Q: What does r²SCAN-D4/SMD//B3LYP-D4 give for the aqueous cleavage of the Si-O bond of Si(OH)3-OAl(OH)2(H2O) (a cluster model of a silicate of Al) by HF with H3O⁺ (3 further explicit waters, etchant at 1 mol/L, its parts already together, associative path) (remark: this method missed its lab check; the metal has fewer neighbors than in many solids, so may react far more easily than its film; the metal may hold too few waters; forms with a further bridge, which can be much lower, were left out)?
A: The ΔG‡ at 25 °C (maximum rise in G from the reactants or any prior minimum) is 53.5 kJ/mol and the log₁₀(k_TST/s⁻¹) per bond (25 °C, [preassociated etchant] = 1 M) is 3.4.

Task: estimate the PBE0-D3(BJ)/SMD//B3LYP-D4 result for the reaction in water in which peracetic acid oxidizes the Si–Si bond of SiH2(OH)–SiH(SiH3)2 (a molecular model of silicon) (explicit solvation by 3 extra H2O, etchant conc. 1 M, nonconcerted oxidation, alternate mechanism to the lowest found) (remark: this method missed its lab check).
Answer: ΔG‡ at 25 °C (maximum rise in G from the reactants or any prior minimum) 72.8 kJ/mol

Task: estimate the ωB97M-V/C-PCM//B3LYP-D4 result for NH4⁺-assisted Ge–Si cleavage by aqueous HF2⁻ in the Ge(SiH3)(OH)2-SiH3 model of SiGe (3 more waters included explicitly, 1 mol dm⁻³ etchant with its components already associated, proceeds associatively) (remark: this method missed its lab check; ωB97M-V's barriers for Ge and SiGe are far above those from measured etch rates).
Answer: ΔG‡ at 25 °C (maximum rise in G from the reactants or any prior minimum) 133.1 kJ/mol and log₁₀(k_TST/s⁻¹) per bond (25 °C, [preassociated etchant] = 1 M) -10.5

Task: estimate the r²SCAN-D4/SMD//B3LYP-D4 result for the aqueous cleavage of the B-O bond of [B(OH)2(OOH)-OH]⁻ by H2O2 (keeping its O-O bond) (3 further explicit waters, etchant at 1 mol/L, an alternative to the lowest path found, dissociative path) (remark: this method missed its lab check).
Answer: ΔG‡ at 25 °C (maximum rise in G from the reactants or any prior minimum) 51.3 kJ/mol

Task: estimate the LC-ωPBE-D3(BJ)/SMD//B3LYP-D4 result for the aqueous cleavage of the Si-Ge bond of Si(OSiH3)2(GeH3)-GeH3 (a cluster model of SiGe under its native oxide) by HF (3 further explicit waters, etchant at 1 mol/L, associative path) (remark: this method missed its lab check; ωB97M-V's barriers for Ge and SiGe are far above those from measured etch rates).
Answer: ΔG‡ at 25 °C (maximum rise in G from the reactants or any prior minimum) 76.6 kJ/mol and lg(k/s⁻¹) per bond from Eyring theory at 25 °C and c(etchant) = 1 mol/L -0.6

Task: estimate the r²SCAN-D4/SMD//B3LYP-D4 result for the splitting of the Zr–N bond of Zr(OH)3-NHZr(OH)3 (a molecular model of the oxidised surface of zirconium nitride) on reaction with HF in water (plus 3 explicit H2O, etchant conc. 1 M, route beginning with attachment of the incoming group to the metal) (remark: this method missed its lab check; rough, as its top isn't a saddle; the metal has fewer neighbors than in many solids, so may react far more easily than its film; the metal may hold too few waters; ωB97M-V's barriers on metals are below measured ones; forms with a further bridge, which can be much lower, were left out).
Answer: ΔG‡ at 25 °C (maximum rise in G from the reactants or any prior minimum) 46.9 kJ/mol and lg(k/s⁻¹) per bond from Eyring theory at 25 °C and c(etchant) = 1 mol/L 4.6

Task: estimate the r²SCAN-D4/SMD//B3LYP-D4 result for the aqueous cleavage of the Sn-O bond of Sn(CH3)(OH)2-OSn(OH)2CH3 (a cluster model of a tin-oxo resist) by two HF (3 additional explicit water molecules, 1 M preassociated etchant, incoming ligand binds to the metal first) (remark: this method missed its lab check; the metal has fewer neighbors than in many solids, so may react far more easily than its film; the metal may hold too few waters; ωB97M-V's barriers on metals are below measured ones; forms with a further bridge, which can be much lower, were left out).
Answer: ΔG‡ at 25 °C (maximum rise in G from the reactants or any prior minimum) 39.3 kJ/mol and log₁₀(k_TST/s⁻¹) per bond (25 °C, [preassociated etchant] = 1 M) 5.9

Task: estimate the ωB97M-V/C-PCM//B3LYP-D4 result for the aqueous cleavage of the B-N bond of B(OH)2-NHBH2 (a cluster model of boron nitride) by HF with H3O⁺ (with 3 extra waters treated explicitly, 1 mol L⁻¹ preassembled etchant, via an associative path other than the lowest path identified) (remark: this method missed its lab check).
Answer: ΔG‡ at 25 °C (maximum rise in G from the reactants or any prior minimum) 70.2 kJ/mol

Q: What does r²SCAN-D4/SMD//B3LYP-D4 give for the attack of H3PO4(aq) that breaks the Si–N bond of Si(NHSiH3)2(OH)-NHSiH3 (a cluster representing silicon nitride) (3 additional explicit H₂O, etchant at 1 mol L⁻¹, alternative pathway (associative) rather than the lowest found) (remark: this method missed its lab check; ωB97M-V's Si-N barriers are far below those from measured etch rates)?
A: The ΔG‡ at 25 °C (maximum rise in G from the reactants or any prior minimum) is 46.7 kJ/mol.

Task: estimate the r²SCAN-D4/SMD//B3LYP-D4 result for the aqueous HCl etch reaction that breaks the In-O bond of [In(OH)3-OSi(OH)3]⁻ (In-silicate model cluster) (3 additional explicit water molecules, 1 M preassociated etchant, incoming ligand binds to the metal first) (remark: this method missed its lab check; the metal has fewer neighbors than in many solids, so may react far more easily than its film; the metal may hold too few waters; ωB97M-V's barriers on metals are below measured ones; forms with a further bridge, which can be much lower, were left out).
Answer: ΔG‡ at 25 °C (maximum rise in G from the reactants or any prior minimum) 22.4 kJ/mol and log₁₀(k_TST/s⁻¹) per bond (25 °C, [preassociated etchant] = 1 M) 8.9

Task: estimate the r²SCAN-D4/SMD//B3LYP-D4 result for the aqueous cleavage of the Si-Si bond of SiH2F-SiH3 (a cluster model of silicon) by HF (3 further explicit waters, etchant at 1 mol/L, associative path) (remark: this method missed its lab check).
Answer: ΔG‡ at 25 °C (maximum rise in G from the reactants or any prior minimum) 78.9 kJ/mol and lg(k/s⁻¹) per bond from Eyring theory at 25 °C and c(etchant) = 1 mol/L -1.0

Q: What does ωB97M-V/SMD//B3LYP-D4 give for the wet-etch step in which aqueous OH⁻ cleaves the Si-Si bond of the Si(OSiH3)(SiH3)2-SiH3 cluster representing the silicon underlying the native oxide (microsolvated by 3 extra waters, 1 mol/L etchant, associative route) (remark: this method missed its lab check; rough, as its top isn't a saddle)?
A: The ΔG‡ at 25 °C (maximum rise in G from the reactants or any prior minimum) is 34.9 kJ/mol and the lg(k/s⁻¹) per bond from Eyring theory at 25 °C and c(etchant) = 1 mol/L is 6.7.

Q: What does PBE0-D3(BJ)/SMD//B3LYP-D4 give for the aqueous SiCl3-Cl + H2O reaction (Si–Cl cleavage assisted by HF) (second alternative to the lowest reaction path found, via an associative mechanism, 3 extra explicit waters, c(etchant) = 1 mol/L) (remark: this method missed its lab check)?
A: The ΔG‡ at 25 °C (maximum rise in G from the reactants or any prior minimum) is 62.0 kJ/mol.

Task: estimate the r²SCAN-D4/SMD//B3LYP-D4 result for the aqueous cleavage of the Ge-Ge bond of GeH2(GeH3)-GeH3 (a cluster model of germanium) by HO2⁻ (keeping its O-O bond) (extra explicit H2O: 3, etchant: 1 mol/L, pathway: direct, no adduct) (remark: this method missed its lab check; ωB97M-V's barriers for Ge and SiGe are far above those from measured etch rates).
Answer: ΔG‡ at 25 °C (maximum rise in G from the reactants or any prior minimum) 98.0 kJ/mol and lg(k/s⁻¹) per bond from Eyring theory at 25 °C and c(etchant) = 1 mol/L -4.4

Task: estimate the r²SCAN-D4/SMD//B3LYP-D4 result for the hydrolytic scission of the Si–O linkage of Si(NH2)(OH)2-OSiH3, a molecular model of silicon oxynitride, facilitated by H3PO4 in aqueous medium (microsolvated by 3 extra waters, 1 mol/L etchant, associative route) (remark: this method missed its lab check; probably overstates the barrier, as another protonated group would leave first).
Answer: activation free energy at 25 °C (largest rise from the reactants or any earlier minimum, on or off the pathway) 59.2 kJ/mol and lg(k/s⁻¹) per bond from Eyring theory at 25 °C and c(etchant) = 1 mol/L 2.4

Task: estimate the ωB97M-V/SMD//B3LYP-D4 result for the aqueous cleavage of the Si-O bond of Si(NH2)(OH)2-OSiH3 (a cluster model of silicon oxynitride) by F⁻ (3 further explicit waters, etchant at 1 mol/L, associative path) (remark: this method missed its lab check).
Answer: ΔG‡ at 25 °C (maximum rise in G from the reactants or any prior minimum) 61.0 kJ/mol, lg(k/s⁻¹) per bond from Eyring theory at 25 °C and c(etchant) = 1 mol/L 2.1 and base-10 logarithm of the second-order rate constant per bond in L/(mol·s) from the Eyring equation at 25 °C and infinite dilution 2.1

Q: What does PBE0-D3(BJ)/SMD//B3LYP-D4 give for the aqueous oxidation of the Si-H bond of Si(GeH3)(SiH3)2-H (a cluster model of SiGe) by HO2⁻ (3 further explicit waters, etchant at 1 mol/L, an alternative to the lowest path found, one-step oxidation) (remark: this method missed its lab check)?
A: The ΔG‡ at 25 °C (maximum rise in G from the reactants or any prior minimum) is 83.5 kJ/mol.

Q: What does PBE0-D3(BJ)/SMD//B3LYP-D4 give for Ga–P bond cleavage in Ga(OH)2(H2O)-PH2 (a cluster model of GaP) by OH⁻ in aqueous solution (6 extra explicit H2O, [etchant] = 1 M, hydrolysis pathway) (remark: this method missed its lab check; the metal has fewer neighbors than in many solids, so may react far more easily than its film; the metal may hold too few waters; ωB97M-V's barriers on metals are below measured ones)?
A: The ΔG‡ at 25 °C (maximum rise in G from the reactants or any prior minimum) is 84.6 kJ/mol and the lg(k/s⁻¹) per bond from Eyring theory at 25 °C and c(etchant) = 1 mol/L is -2.0.

Task: estimate the DLPNO-CCSD(T)/CBS//B3LYP-D4 plus ωB97M-V/SMD solvation result for the acidic hydrolysis of Ge(OH)3-OSiH3 (model cluster for the oxide of SiGe) at its Ge–O bond using H3O⁺ in aqueous medium (3 additional explicit H₂O, etchant at 1 mol L⁻¹, alternative pathway (associative) rather than the lowest found) (remark: this method missed its lab check; probably too high, as the hydronium must stay beside the bond).
Answer: ΔG‡ at 25 °C (maximum rise in G from the reactants or any prior minimum) 75.8 kJ/mol

Q: What does ωB97M-V/C-PCM//B3LYP-D4 give for the aqueous cleavage of the Si-O bond of Si(OH)3-OAs(OH)2 (a cluster model of arsenic-doped oxide) by HF with H3O⁺ (3 more waters included explicitly, 1 mol dm⁻³ etchant with its components already associated, proceeds associatively) (remark: this method missed its lab check)?
A: The ΔG‡ at 25 °C (maximum rise in G from the reactants or any prior minimum) is 52.2 kJ/mol and the log₁₀(k_TST/s⁻¹) per bond (25 °C, [preassociated etchant] = 1 M) is 3.6.

Q: What does LC-ωPBE-D3(BJ)/SMD//B3LYP-D4 give for the splitting of the Sn–N bond of Sn(OH)3-NHSn(OH)3 (a molecular model of the oxidised surface of tin nitride) on reaction with H3PO4 in water (plus 3 explicit H2O, etchant conc. 1 M, route beginning with attachment of the incoming group to the metal) (remark: this method missed its lab check; rough, as its top isn't a saddle; the metal has fewer neighbors than in many solids, so may react far more easily than its film; the metal may hold too few waters; ωB97M-V's barriers on metals are below measured ones; forms with a further bridge, which can be much lower, were left out)?
A: The ΔG‡ at 25 °C (maximum rise in G from the reactants or any prior minimum) is 63.3 kJ/mol and the lg(k/s⁻¹) per bond from Eyring theory at 25 °C and c(etchant) = 1 mol/L is 1.7.

Task: estimate the LC-ωPBE-D3(BJ)/SMD//B3LYP-D4 result for the aqueous cleavage of the Sc-O bond of ScF2(H2O)-OSc(OH)2(H2O) (a cluster model of Sc2O3) by acid hydrolysis with H3O⁺ (3 further explicit waters, etchant at 1 mol/L, hydrolysis) (remark: this method missed its lab check; the metal has fewer neighbors than in many solids, so may react far more easily than its film; the metal may hold too few waters; ωB97M-V's barriers on metals are below measured ones; forms with a further bridge, which can be much lower, were left out).
Answer: ΔG‡ at 25 °C (maximum rise in G from the reactants or any prior minimum) 51.7 kJ/mol and lg(k/s⁻¹) per bond from Eyring theory at 25 °C and c(etchant) = 1 mol/L 3.7

Q: What does ωB97M-V/C-PCM//B3LYP-D4 give for the aqueous cleavage of the Si-O bond of Si(OH)3-OSiH3 (a cluster model of SiO2) by HF2⁻ (1 further explicit water, etchant at 1 mol/L, associative path) (remark: this method missed its lab check; with so few waters the separated reactants lie too high, so the etchant seems too reactive)?
A: The ΔG‡ at 25 °C (maximum rise in G from the reactants or any prior minimum) is 41.2 kJ/mol and the lg(k/s⁻¹) per bond from Eyring theory at 25 °C and c(etchant) = 1 mol/L is 5.6.

Task: estimate the ωB97M-V/SMD//B3LYP-D4 result for the aqueous cleavage of the Si-C bond of Si(OH)3-CH3 (a cluster model of a low-k organosilicate) by HF (3 further explicit waters, etchant at 1 mol/L, associative path) (remark: this method missed its lab check).
Answer: ΔG‡ at 25 °C (maximum rise in G from the reactants or any prior minimum) 161.0 kJ/mol, lg(k/s⁻¹) per bond from Eyring theory at 25 °C and c(etchant) = 1 mol/L -15.4 and base-10 logarithm of the second-order rate constant per bond in L/(mol·s) from the Eyring equation at 25 °C and infinite dilution -15.4

Task: estimate the ωB97M-V/C-PCM//B3LYP-D4 result for Si-O scission by HF(aq) + H3O⁺(aq) in Si(OH)3-OGa(OH)2(H2O) (Ga silicate cluster) (with 3 extra waters treated explicitly, 1 mol L⁻¹ preassembled etchant, via an associative path other than the lowest path identified) (remark: this method missed its lab check; the metal has fewer neighbors than in many solids, so may react far more easily than its film; the metal may hold too few waters; forms with a further bridge, which can be much lower, were left out).
Answer: ΔG‡ at 25 °C (maximum rise in G from the reactants or any prior minimum) 51.9 kJ/mol

Task: estimate the LC-ωPBE-D3(BJ)/SMD//B3LYP-D4 result for aqueous Si-C hydrolysis of low-k OSG (cluster model Si(OSiH3)2(OH)-CH3) (alt. to lowest path found, direct mechanism with no adduct intermediate, pure H₂O, 3 additional explicit H₂O) (remark: this method missed its lab check).
Answer: ΔG‡ at 25 °C (maximum rise in G from the reactants or any prior minimum) 209.2 kJ/mol

Task: estimate the PBE0-D3(BJ)/SMD//B3LYP-D4 result for the aqueous cleavage of the Si-N bond of Si(SiH3)(NH2)2-NHSiH3 (a cluster model of silicon-rich nitride) by HF (microsolvated by 3 extra waters, 1 mol/L etchant, associative route) (remark: this method missed its lab check; probably overstates the barrier, as another protonated group would leave first; ωB97M-V's Si-N barriers are far below those from measured etch rates).
Answer: ΔG‡ at 25 °C (maximum rise in G from the reactants or any prior minimum) 72.2 kJ/mol and lg(k/s⁻¹) per bond from Eyring theory at 25 °C and c(etchant) = 1 mol/L 0.1

Q: What does r²SCAN-D4/SMD//B3LYP-D4 give for neutral aqueous hydrolysis of Si(CH3)(OH)2–NHSiH3 (a cluster mimicking SiCN) at the Si–N bond (alternative associative route rather than the lowest found, in neat water with 3 additional explicit waters) (remark: this method missed its lab check; ωB97M-V's Si-N barriers are far below those from measured etch rates)?
A: The ΔG‡ at 25 °C (maximum rise in G from the reactants or any prior minimum) is 90.3 kJ/mol.

Q: What does ωB97M-V/SMD//B3LYP-D4 give for the aqueous cleavage of the Sc-N bond of Sc(OH)2(H2O)-NHSc(OH)2(H2O) (a cluster model of ScN) by H2O2 (keeping its O-O bond) (plus 3 explicit H2O, etchant conc. 1 M, route beginning with attachment of the incoming group to the metal) (remark: this method missed its lab check; the metal has fewer neighbors than in many solids, so may react far more easily than its film; the metal may hold too few waters; ωB97M-V's barriers on metals are below measured ones; forms with a further bridge, which can be much lower, were left out)?
A: The ΔG‡ at 25 °C (maximum rise in G from the reactants or any prior minimum) is 58.6 kJ/mol and the lg(k/s⁻¹) per bond from Eyring theory at 25 °C and c(etchant) = 1 mol/L is 2.5.

Q: What does PBE0-D3(BJ)/SMD//B3LYP-D4 give for Si-H bond oxidation by H2O2 in aqueous solution (Si cluster model Si(SiH3)2(OH)-H) (concerted oxidation pathway, an alternative to the lowest one located, 3 additional explicit waters, etchant concentration 1 mol/L) (remark: this method missed its lab check)?
A: The ΔG‡ at 25 °C (maximum rise in G from the reactants or any prior minimum) is 127.5 kJ/mol.

Task: estimate the LC-ωPBE-D3(BJ)/SMD//B3LYP-D4 result for the wet-etch step in which HF and H3O⁺ in water jointly break the In-O bond of the In2O3 cluster model InF2(H2O)-OIn(OH)2(H2O) (3 additional explicit water molecules, 1 M preassociated etchant, incoming ligand binds to the metal first) (remark: this method missed its lab check; rough, as its top isn't a saddle; the metal has fewer neighbors than in many solids, so may react far more easily than its film; the metal may hold too few waters; ωB97M-V's barriers on metals are below measured ones; forms with a further bridge, which can be much lower, were left out).
Answer: ΔG‡ at 25 °C (maximum rise in G from the reactants or any prior minimum) 59.8 kJ/mol and log₁₀(k_TST/s⁻¹) per bond (25 °C, [preassociated etchant] = 1 M) 2.3

Q: What does LC-ωPBE-D3(BJ)/SMD//B3LYP-D4 give for the aqueous cleavage of the Mo-O bond of MoO2(OH)-OMoO2OH (a cluster model of MoO3) by F⁻ (3 further explicit waters, etchant at 1 mol/L, a path on which the metal first binds the new group) (remark: this method missed its lab check; the vibrations don't confirm a saddle; the metal has fewer neighbors than in many solids, so may react far more easily than its film; the metal may hold too few waters; ωB97M-V's barriers on metals are below measured ones; forms with a further bridge, which can be much lower, were left out)?
A: The ΔG‡ at 25 °C (maximum rise in G from the reactants or any prior minimum) is 25.1 kJ/mol and the lg(k/s⁻¹) per bond from Eyring theory at 25 °C and c(etchant) = 1 mol/L is 8.4.